Simulation summary

LaLiIn in P6₃/mmc, hexagonal / r²SCAN / density: 5.479 g/cm³ / mean distance to the nearest neighbour: 3.115 Å / lattice constant a: 5.122 Å / lattice constant c: 6.952 Å / mean distance from the Li site to its 10 nearest neighbours: 3.293 Å